Calculated properties

NiSeO₄ (space group Cmcm, No. 63) / r2SCAN+U+rVV10 / B0: 89 GPa